When Ti4Fe2O in #12 (+1.5% biaxial strain in the (001) plane, other dimensions held) is calculated with PET-OMAD-S (machine-learned potential), the E_strain is 6.721 meV atom⁻¹ and the mean in-plane stress σ∥ (positive = tensile) is 5.404 GPa.
When Pt3PdGeSi3 in #6 (-0.8% biaxial strain in the (001) plane) is calculated with PET-MAD-S 1.6 (machine-learned potential), the E_strain is 1.617 meV atom⁻¹ and the mean in-plane stress σ∥ (positive = tensile) is -2.052 GPa.
We ran DFT (LDA) on NiO in #225 (+1.5% biaxial strain in the (001) plane, other dimensions held) (remark: not the ground state; doubtful) and found that its E_strain is 6.018 meV atom⁻¹ and its mean in-plane stress σ∥ (positive = tensile) is 7.296 GPa.
We ran DFT-PBEsol on HfZr3O8 in P-4m2 (+3% biaxial strain in the (001) plane, other dimensions held) and found that its E_strain is 34.19 meV atom⁻¹ and its mean in-plane stress σ∥ (positive = tensile) is 16.04 GPa.
We ran DFT-PBE on La4Zr3O12 in #148 (+1.6% biaxial strain in the (10-10) plane) and found that its E_strain is 4.433 meV atom⁻¹ and its mean in-plane stress σ∥ (positive = tensile) is 3.326 GPa.
When LiNbO2 in #194 (-1% biaxial strain in the (0001) plane) is calculated with MACE-MPA-0 (machine-learned potential), the E_strain is 3.128 meV atom⁻¹ and the mean in-plane stress σ∥ (positive = tensile) is -4.969 GPa.
We ran DFT-PBEsol on CdHg3Se2Te2 in #6 (-2.4% biaxial strain in the (001) plane) and found that its E_strain is 9.120 meV atom⁻¹ and its mean in-plane stress σ∥ (positive = tensile) is -1.893 GPa.
We ran PET-OMat-S (machine-learned potential) on ordered Ta0.5Nb0.5N in #174 (-2.4% biaxial strain in the (0001) plane, other dimensions held) and found that its E_strain is 31.52 meV atom⁻¹ and its mean in-plane stress σ∥ (positive = tensile) is -19.05 GPa.
We ran DFT-PBE on Rb3K3Au2O2 in #115 (+2.4% uniaxial strain along [110]) and found that its E_strain is 1.250 meV atom⁻¹ and its uniaxial tensile stress (negative in compression) is 0.553 GPa.
We ran non-SCC DFTB (tight binding) on low quartz (SiO2) (+2% biaxial strain in the (0001) plane) and found that its E_strain is 2.268 meV atom⁻¹ and its mean in-plane stress σ∥ (positive = tensile) is 1.415 GPa.
When a 2D sheet of ZrSnS2Se2 (-1% uniaxial strain along a shortest lattice vector) is calculated with DFT-PBE, the E_strain is 0.879 meV atom⁻¹ and the uniaxial stress (tension positive) is -0.657 N/m.
When ordered Mg0.8Zn0.2O in #166 (+3% biaxial strain in the (10-10) plane) is calculated with SevenNet-l3i5+D3(BJ) (machine-learned potential), the E_strain is 15.89 meV atom⁻¹ and the mean in-plane stress σ∥ (positive = tensile) is 8.619 GPa.